Crystal & Case & Method & Remark & n/N_D \\
\hline
SnO2 (P42/mnm) with Sb on 6.25% of the Sn sites (1.7×10²¹ cm⁻³) & periodic array of neutral dopants, at the undoped r2SCAN lattice, no spin-orbit coupling & TASK on r2SCAN geometries & not checked against measurements & 1 \\